Calculated properties

[r2SCAN] RuGa2 intermetallic in Fddd, #70, at 3 GPa: first-shell Ru bond distance (max.) = 2.723 Å, dilatation ΔV/V = -1.608 %